Computed values

RPA@r2SCAN predicts that K₂AsPH₂ (P1) (remark: doubtful: it includes the strain energy of another functional's geometry) has an energy of mixing ΔE_mix (reference states: KPH and KAsH, both in space group P1) of 4.085 meV atom⁻¹.